compound, system, theory, minimum Ta-Si distance from the solute [Å], minimum Ta-Ti distance from the solute [Å], Q_Bader(Ta solute) [e], Voronoi volume of the Ta solute [Å³]
Ta_Ti at the (131) twin boundary in C54 TiSi2, "most stable site, solute coverage 1 atom/0.73 nm², axes ordered a < b < c", DFT (r2SCAN), 2.58, 3.15, 0.89, 14.4